{"formula": "VTeI", "sg": "P21/m", "case": "sheet, 2 layers", "xc": "DFT-LDA", "largest local magnetic moment (spin contribution) [μ_B]": 1.871}
{"formula": "Hf2CoN2", "sg": "Fmmm", "xc": "HSE06 hybrid DFT", "net magnetic moment μ [Bohr magnetons per atom]": 0.16}